| Formula | Case | Method | Remark | Reaction energy of the ligand's uptake [eV] |
|---|---|---|---|---|
| amorphous-phase AlF$_3$ | reaction Al(C2H5)* + F* + Zn(C2H5)2(g) → Al(C2H5)2* + ZnF(C2H5)(g) at a top Al atom (originally bonded to 5 F), lateral cell area of 1.39 nm² | ωB97M-V//r²SCAN+rVV10 | not checked against measurements; a state may be metastable; one site of one small amorphous model | 1.84 |
| bare (0001) face of alpha-phase Al$_2$O$_3$ | reaction Al(CH3COO)* + CH3COOH(g) → Al(CH3COO)2* + H* (on O) at a top Al atom (originally bonded to 3 O), lateral cell area of 1.37 nm² | r²SCAN+rVV10 | not checked against measurements | -3.70 |
| HfF$_4$(100) with a single extra HfF$_4$ formula unit | reaction Hf(NH3)* + NH3(g) → Hf(NH3)2* at the added Hf atom (originally bonded to 6 F), lateral cell area of 1.52 nm² | RPBE//r²SCAN+rVV10 | not checked against measurements | -0.90 |
| fluorinated β-phase Ga$_2$O$_3$(010) with 11.6 F per square nanometre | reaction Ga* + CH3CN(g) → Ga(CH3CN)* at a top Ga atom (originally bonded to 3 F and 2 O), lateral cell area of 1.37 nm² | ωB97M-V//r²SCAN+rVV10 | not checked against measurements; the surface is metastable, as it has a lower form | -1.48 |
| fluorinated bixbyite Y$_2$O$_3$(111), F areal density 3.1 × 10¹⁴ cm⁻² | reaction Y(acac)2* + F* + Hacac(g) → Y(acac)3* + HF(g) at a top Y atom (originally bonded to 3 O and 3 F), lateral cell area of 1.94 nm² | ωB97M-V//r²SCAN+rVV10 | not checked against measurements; a state may be metastable | 0.52 |
| amorphous-phase AlOF | reaction Al(HCOO)2* + F* + HCOOH(g) → Al(HCOO)3* + HF(g) at a top Al atom (originally bonded to 4 F and 2 O), reconstructed surface, 1.39 nm² cell | RPBE//r²SCAN+rVV10 | not checked against measurements; a state may be metastable; one site of one small amorphous model | 1.25 |
| unmodified ($\bar{1}$11) face of monoclinic-phase HfO$_2$ | reaction Hf(hfac)* + Hhfac(g) → Hf(hfac)2* + H* (on O) at a top Hf atom (originally bonded to 6 O), lateral cell area of 1.31 nm² | HSE06-D3(BJ)//r²SCAN+rVV10 | not checked against measurements; a state may be metastable | -2.28 |
| HfO$_2$($\bar{1}$11) (monoclinic, chlorinated surface, 9.2 Cl/nm²) | reaction Hf* + Cl* + H(Me2amd)(g) → Hf(Me2amd)* + HCl(g) (Me2amd = N,N'-dimethylacetamidinate) at a top Hf atom (originally bonded to 4 O and 3 Cl), lateral cell area of 1.31 nm² | HSE06-D3(BJ)//r²SCAN+rVV10 | not checked against measurements; includes the strain of a crowded layer; may include a rearrangement of the surface | -0.73 |
| adsorbate-free anatase TiO$_2$(101) | reaction Ti(hfac)3* + Hhfac(g) → Ti(hfac)4* + H* (on O) at a top Ti atom (originally bonded to 5 O), lateral cell area of 1.55 nm² | RPBE//r²SCAN+rVV10 | not checked against measurements; a state may be metastable; crowded by its periodic images | 1.97 |
| (001) CuCl$_2$ | reaction Cu(HCOO)* + Cl* + HCOOH(g) → Cu(HCOO)2* + HCl(g) at a top Cu atom (originally bonded to 4 Cl), lateral cell area of 1.67 nm² | r²SCAN+rVV10 | not checked against measurements; a lower magnetic state may exist; a state may be metastable | 0.45 |
| delta-ZnCl$_2$ (100) | reaction Zn(CH3CN)* + CH3CN(g) → Zn(CH3CN)2* at a top Zn atom (originally bonded to 4 Cl), lateral cell area of 1.82 nm² | HSE06-D3(BJ)//r²SCAN+rVV10 | not checked against measurements; a state may be metastable | -0.39 |
| (100) HfF$_4$ | reaction Hf(CH3COO)* + F* + CH3COOH(g) → Hf(CH3COO)2* + HF(g) at a top Hf atom (originally bonded to 6 F), lateral cell area of 1.52 nm² | HSE06-D3(BJ)//r²SCAN+rVV10 | not checked against measurements | -0.49 |
| (001) SnF$_4$ | reaction Sn(acac)3* + F* + Sn(acac)2(g) → Sn(acac)4* + SnF(acac)(g) at a top Sn atom (originally bonded to 6 F), lateral cell area of 1.65 nm² | rev-vdW-DF2//r²SCAN+rVV10 | not checked against measurements; a state is an ion pair, not a neutral adsorbed molecule; a state may be metastable; crowded by its periodic images | 0.01 |
| adsorbate-free MgO(100) | reaction Mg(tfac)* + Htfac(g) → Mg(tfac)2* + H* (on O) (tfac = trifluoroacetylacetonate) at a top Mg atom (originally bonded to 5 O), lateral cell area of 1.41 nm² | RPBE//r²SCAN+rVV10 | not checked against measurements; a state may be metastable; crowded by its periodic images | -0.29 |
| Cu(111) (one adatom) | reaction Cu(hfac)* + PMe3(g) → Cu(hfac)(PMe3)* at the added Cu atom (originally bonded to 3 Cu), lateral cell area of 1.37 nm² | r²SCAN+rVV10 | not checked against measurements; a state may be metastable | -1.75 |
| F-terminated wurtzite ZnO(10$\bar{1}$0) with 11.9 F/nm² | reaction Zn* + F* + Al(CH3)3(g) → Zn(CH3)* + AlF(CH3)2(g) at a top Zn atom (originally bonded to 4 F and 1 O), lateral cell area of 1.34 nm² | rev-vdW-DF2//r²SCAN+rVV10 | not checked against measurements; the surface is metastable, as it has a lower form | -0.83 |